Simulation summary

| Compound | Space group | System | Method | Remark | Result |
|---|---|---|---|---|---|
| Pt | Fm-3m, #225 | vacancy-assisted diffusion of substitutional In on Pt sites, path: the lowest for long-range travel | DFT (PBEsol) | this method missed its lab check | migration volume (positive if pressure raises the barrier) 2.5 Å^3; biaxial strain sensitivity of the activation energy for migration, (111) plane, tension positive, signed minimum over orientations -66 meV/%; rate of change of the diffusion barrier with equibiaxial tensile strain in the (111) plane, highest value over orientations -4 meV/%; (∂E_m/∂ε)_min over orientations, uniaxial stress along [100], tension positive -108 meV/%; maximum strain derivative of the migration barrier over orientations, uniaxial stress along [100] (tensile strain positive) 56 meV/% |
| cubic Sc2O3 | Ia-3 | Pd migration by the interstitial mechanism, path: the lowest for long-range travel, charge 0 | DFT (PBEsol) | a rival form or path lies close; not checked against measurements | migration volume (positive if pressure raises the barrier) 4.0 Å^3; biaxial strain sensitivity of the activation energy for migration, (001) plane, tension positive, signed minimum over orientations -71 meV/%; rate of change of the diffusion barrier with equibiaxial tensile strain in the (001) plane, highest value over orientations -22 meV/%; (∂E_m/∂ε)_min over orientations, uniaxial stress along [110], tension positive -122 meV/%; maximum strain derivative of the migration barrier over orientations, uniaxial stress along [110] (tensile strain positive) 68 meV/% |
| Nb | Im-3m, #229 | vacancy-assisted diffusion of substitutional In on Nb sites, path: the lowest for long-range travel | RPBE | a rival form or path lies close; the same calculation in PBEsol missed its lab check | migration volume (positive if pressure raises the barrier) 0.1 Å^3; biaxial strain sensitivity of the activation energy for migration, (110) plane, tension positive, signed minimum over orientations -74 meV/%; rate of change of the diffusion barrier with equibiaxial tensile strain in the (110) plane, highest value over orientations 46 meV/%; (∂E_m/∂ε)_min over orientations, uniaxial stress along [100], tension positive -13 meV/%; maximum strain derivative of the migration barrier over orientations, uniaxial stress along [100] (tensile strain positive) 6 meV/% |
| cubic GaP | - | interstitial B (B_i) diffusion, path: the lowest for long-range travel, charge -1 | HSE06 hybrid DFT | a rival form or path lies close; not checked against measurements | migration volume (positive if pressure raises the barrier) 3.5 Å^3; biaxial strain sensitivity of the activation energy for migration, (001) plane, tension positive, signed minimum over orientations -118 meV/%; rate of change of the diffusion barrier with equibiaxial tensile strain in the (001) plane, highest value over orientations 104 meV/%; (∂E_m/∂ε)_min over orientations, uniaxial stress along [110], tension positive -96 meV/%; maximum strain derivative of the migration barrier over orientations, uniaxial stress along [110] (tensile strain positive) 57 meV/% |
| CuAu-type GaInAs2 | - | interstitial Ca (Ca_i) diffusion, an ordered alloy, path: the lowest for long-range travel within one plane, charge +2 | HSE06 hybrid DFT | a rival form or path lies close; not checked against measurements | migration volume (positive if pressure raises the barrier) 6.9 Å^3; dE_m/dε for in-plane biaxial strain, (001) plane (ε > 0 in tension) -35 meV/%; lower limit over orientations of the change in hopping barrier per unit tensile strain, uniaxially stressed along [100] of the tetragonal cell -61 meV/%; maximum strain derivative of the migration barrier over orientations, for tensile strain under uniaxial stress along [100] of the tetragonal cell 27 meV/% |
| Ta | Im-3m | Zn migration by the vacancy mechanism, path: the lowest for long-range travel, on Ta's site, paired with a vacancy of Ta | DFT (PBEsol) | a rival form or path lies close; this method missed its lab check | migration volume (positive if pressure raises the barrier) 0.4 Å^3; biaxial strain sensitivity of the activation energy for migration, (110) plane, tension positive, signed minimum over orientations -49 meV/%; rate of change of the diffusion barrier with equibiaxial tensile strain in the (110) plane, highest value over orientations 38 meV/%; slope of the hopping barrier versus tensile strain for uniaxial loading along [100] -1 meV/% |
| diamond-cubic Ge | Fd-3m, #227 | interstitial O (O_i) diffusion, path: the lowest for long-range travel, charge 0 | r2SCAN meta-GGA | this method missed its lab check | migration volume (positive if pressure raises the barrier) -1.7 Å^3; biaxial strain sensitivity of the activation energy for migration, (001) plane, tension positive, signed minimum over orientations -32 meV/%; rate of change of the diffusion barrier with equibiaxial tensile strain in the (001) plane, highest value over orientations 95 meV/%; (∂E_m/∂ε)_min over orientations, uniaxial stress along [110], tension positive -48 meV/%; maximum strain derivative of the migration barrier over orientations, uniaxial stress along [110] (tensile strain positive) 87 meV/% |
| wurtzite BeO | P63mc | Zn migration by the interstitial mechanism, path: the lowest for long-range travel within one plane, charge 0 | r2SCAN meta-GGA | a rival form or path lies close; not checked against measurements | migration volume (positive if pressure raises the barrier) 1.8 Å^3; dE_m/dε for in-plane biaxial strain, (001) plane (ε > 0 in tension) 28 meV/%; (∂E_m/∂ε)_min over orientations, uniaxial stress along [100], tension positive -20 meV/%; maximum strain derivative of the migration barrier over orientations, uniaxial stress along [100] (tensile strain positive) 29 meV/% |